SrLaCuFeO5 in Pmmm by r2SCAN => calculated smallest valence-to-conduction band separation at the same k-point 1.00 eV
hexagonal B₂F₂O₃Pb in P6₃cm by HSE06 => calculated smallest valence-to-conduction band separation at the same k-point 7.03 eV